Simulation summary

| Formula | Space group | Functional | Remark | Result |
|---|---|---|---|---|
| junction between MgSe$_{1-x}$Te$_{x}$ (x = 0.8125) and MgTe (substrate: Hg$_{0.625}$Zn$_{0.375}$Te(110)) | - | HSE06+SOC | - | conduction-band offset (MgTe minus MgSe$_{0.1875}$Te$_{0.8125}$) 0.283 eV; valence-band offset (MgSe$_{0.1875}$Te$_{0.8125}$ minus MgTe) -0.121 eV; theoretical E$_{g}$(MgSe$_{0.1875}$Te$_{0.8125}$) 2.85 eV; theoretical E$_{g}$(MgTe) 3.02 eV |
| 2D heterostructure MgCl$_{2}$/MoS$_{2}$ | - | r2SCAN+rVV10 | - | interfacial binding energy (E$_{b}$) 12.2 meV/Å^2; interlayer distance d 3.45 Å; interfacial dipole -0.0913 eV |
| double-layer LaBr$_{2}$ | - | r2SCAN+rVV10 | this method failed a lab check: normal stiffness | layer-breathing force constant per unit area (K$_{z}$) 37.8 GPa/nm |
| ScAs(100) [Fm-3m] on BaCu$_{2}$Se$_{2}$(100) [Pnma] | - | r2SCAN+rVV10 with HSE06 band edges | this method failed a lab check: a barrier's change between two metals on one substrate | electron barrier height 0.963 eV; hole barrier height 0.726 eV |
| monolayer Sb2Te3 on NbS2 | - | r2SCAN+rVV10 with HSE06 band edges | this method failed a lab check: a barrier's change between two contacts, against spectra | electron barrier height 0.572 eV; hole barrier height 0.162 eV |
| TaO$_{2}$(110) [P4$_{2}$/mnm] on a ZrSiO$_{4}$(110) [I4$_{1}$/amd] substrate | - | r2SCAN+rVV10 | this method failed a lab check: work of separation | interface separation energy 1.09 J/m² |
| Ba$_{3}$In$_{2}$O$_{6}$(001) [I4/mmm] on a Sr$_{3}$P$_{4}$(100) [Fdd2] substrate | - | r2SCAN+rVV10 with HSE06 band edges | - | valence-band offset (Ba$_{3}$In$_{2}$O$_{6}$ minus Sr$_{3}$P$_{4}$) -1.49 eV; conduction-band offset (Ba$_{3}$In$_{2}$O$_{6}$ minus Sr$_{3}$P$_{4}$) -0.878 eV |
| Fm-3m Ag(110) on Pna21 BeSiN2(010) | - | r2SCAN+rVV10 | this method failed a lab check: work of separation | interface separation energy 1.14 J/m² |
| CuBS$_{2}$(101) [I-42d] on a HfO$_{2}$(100) [P4$_{2}$/nmc] substrate, coincidence cell 2 | - | r2SCAN+rVV10 with HSE06 band edges | - | valence-band offset (CuBS$_{2}$ minus HfO$_{2}$) 2.28 eV; conduction-band offset (CuBS$_{2}$ minus HfO$_{2}$) -1.28 eV |
| Fm-3m CaO(100) on I-4 Cu2ZnSnS4(001) | - | r2SCAN+rVV10 | - | closest atomic contact across the interface 2.03 Å |
| SrPd$_{2}$(110) [Fd-3m] on a Cu(110) [Fm-3m] substrate, coincidence cell 4 | - | r2SCAN+rVV10 | - | interface separation energy 2.82 J/m²; closest atomic contact across the interface 2.39 Å; work function difference (SrPd$_{2}$ minus Cu) -0.648 eV |
| SrNbO$_{3}$(100) [Pnma] on a RbLaSe$_{2}$(10-14) [R-3m] substrate | - | r2SCAN+rVV10 | this method failed a lab check: work of separation | interface separation energy 0.867 J/m² |
| ordered ZnTe$_{0.5}$Se$_{0.5}$ | R3m | DFT-HSE06 | - | n-type Fermi surface complexity factor N$_{v}$*K* from HSE06 0.9; HSE06 electron effective mass along the lightest direction 0.15 m_e; m$_{e}$* (HSE06, heaviest direction) 0.15 m_e; minimum vertical separation between the two lowest conduction bands near the CBM (HSE06) 1.74 eV; assured electron complexity factor (HSE06) 0.9; assured HSE06 electron DOS effective mass 0.14 m_e |
| AlAs0.1875P0.6875Sb0.125/In0.0625Al0.9375As on GaAs(110) | - | HSE06+SOC | - | conduction-band offset (In$_{0.0625}$Al$_{0.9375}$As minus AlAs$_{0.1875}$P$_{0.6875}$Sb$_{0.125}$) 0.218 eV; valence-band offset (AlAs$_{0.1875}$P$_{0.6875}$Sb$_{0.125}$ minus In$_{0.0625}$Al$_{0.9375}$As) -0.0223 eV; theoretical E$_{g}$(AlAs$_{0.1875}$P$_{0.6875}$Sb$_{0.125}$) 1.70 eV; theoretical E$_{g}$(In$_{0.0625}$Al$_{0.9375}$As) 1.90 eV |
| Y/ZnTe(001) stack | - | r2SCAN with HSE06 band edges | this method failed a lab check: a barrier's change between two contacts on one III–V crystal; this method failed a lab check: a barrier's change between two nitrides or other such compounds on Si or Ge | electron barrier height 0.667 eV; hole barrier height 1.29 eV |
| MoNb gate electrode on a-ZrO$_{2}$ | - | DFT-r2SCAN | a learned potential made the glass | workfunction of the detached gate metal 3.96 eV; unrelaxed interfacial separation energy per unit area 2.99 J/m² |
| Cmc21 Mg2PN3(100) on P42/mnm TiO2(101), fit 2 | - | r2SCAN+rVV10 | - | interface separation energy 2.04 J/m²; closest atomic contact across the interface 1.94 Å; interfacial dipole -2.59 eV |
| NbO(100) [Pm-3m] on a Cu$_{3}$Al(021) [Pmmn] substrate | - | r2SCAN+rVV10 | - | interface separation energy 3.29 J/m²; closest atomic contact across the interface 2.50 Å; work function difference (NbO minus Cu$_{3}$Al) -1.70 eV |
| BAs(110) [F-43m] on a BiScO$_{3}$(010) [Cc] substrate, coincidence cell 2 | - | r2SCAN+rVV10 with HSE06 band edges | - | valence-band offset (BAs minus BiScO$_{3}$) 2.75 eV; conduction-band offset (BAs minus BiScO$_{3}$) 0.917 eV |
| ZrNi$_{3}$(0001) [P6$_{3}$/mmc] on a CdSe(111)A [F-43m] substrate | - | r2SCAN+rVV10 | - | closest atomic contact across the interface 2.26 Å; interfacial dipole -0.388 eV |
| Cr/AlGaAs$_{2}$(110) stack | - | DFT-r2SCAN | - | interface energy E$_{int}$ 1.67 J/m² |
| I-42d CuBSe2(103) on P63/mmc MoS2(0001) | - | r2SCAN+rVV10 with HSE06 band edges | - | valence-band offset (CuBSe$_{2}$ minus MoS$_{2}$) 0.388 eV; conduction-band offset (CuBSe$_{2}$ minus MoS$_{2}$) 1.29 eV |
| Fm-3m KCl(100) on I-42d CuGaS2(110), fit 2 | - | r2SCAN+rVV10 with HSE06 band edges | - | valence-band offset (KCl minus CuGaS$_{2}$) -2.89 eV; conduction-band offset (KCl minus CuGaS$_{2}$) 1.52 eV |
| Ti$_{5}$Te$_{4}$(110) [I4/m] on a HfSiO$_{4}$(110) [I4$_{1}$/amd] substrate | - | r2SCAN+rVV10 | this method failed a lab check: work of separation | interface separation energy 0.411 J/m² |
| BaSe(100) [Fm-3m] on a RuGe(100) [P2$_{1}$3] substrate | - | r2SCAN+rVV10 with HSE06 band edges | - | valence-band offset (BaSe minus RuGe) -1.29 eV; conduction-band offset (BaSe minus RuGe) 0.830 eV |
| HfO$_{2}$(110) [Fm-3m] on an AlF$_{3}$(11-20) [R-3c] substrate | - | r2SCAN+rVV10 with HSE06 band edges | - | valence-band offset (HfO$_{2}$ minus AlF$_{3}$) 2.86 eV; conduction-band offset (HfO$_{2}$ minus AlF$_{3}$) -2.46 eV |
| MgAl$_{2}$Se$_{4}$(0001) [R-3m] on a MoTe$_{2}$(0001) [P6$_{3}$/mmc] substrate | - | r2SCAN+rVV10 | - | interface separation energy 0.229 J/m²; closest atomic contact across the interface 3.76 Å; interfacial dipole -0.0541 eV |
| YNi$_{2}$(111) [Fd-3m] on an Au(111) [Fm-3m] substrate | - | r2SCAN+rVV10 | - | interface separation energy 3.36 J/m²; closest atomic contact across the interface 2.58 Å; work function difference (YNi$_{2}$ minus Au) -2.58 eV |
| CoCr$_{2}$O$_{4}$(110) [Fd-3m] on a Ba$_{3}$Nb$_{2}$O$_{8}$(01-12) [R-3m] substrate | - | r2SCAN+rVV10 with HSE06 band edges | - | valence-band offset (CoCr$_{2}$O$_{4}$ minus Ba$_{3}$Nb$_{2}$O$_{8}$) 1.58 eV; conduction-band offset (CoCr$_{2}$O$_{4}$ minus Ba$_{3}$Nb$_{2}$O$_{8}$) -0.755 eV |
| InSe(0001) [R3m] on an InGaO$_{3}$(0001) [P6$_{3}$/mmc] substrate | - | r2SCAN+rVV10 | - | interface separation energy 0.248 J/m²; closest atomic contact across the interface 3.23 Å; interfacial dipole -0.324 eV |
| junction between In$_{x}$Ga$_{1-x}$As (x = 0.5625) and In$_{x}$Al$_{1-x}$As (x = 0.875) (substrate: InAs(001)) | - | HSE06+SOC | - | conduction-band offset (In$_{0.875}$Al$_{0.125}$As minus In$_{0.5625}$Ga$_{0.4375}$As) 0.0925 eV; valence-band offset (In$_{0.5625}$Ga$_{0.4375}$As minus In$_{0.875}$Al$_{0.125}$As) 0.186 eV; theoretical E$_{g}$(In$_{0.5625}$Ga$_{0.4375}$As) 0.208 eV; theoretical E$_{g}$(In$_{0.875}$Al$_{0.125}$As) 0.487 eV |
| CdTe(110) [F-43m] on a Sr$_{2}$Si(100) [Pnma] substrate | - | r2SCAN+rVV10 | - | interface separation energy 1.12 J/m²; closest atomic contact across the interface 2.48 Å; interfacial dipole 1.94 eV |